Simulation summary

V3Zn4 [P6/mmm]
functional: HSE06
calculated band gap: 0.00 eV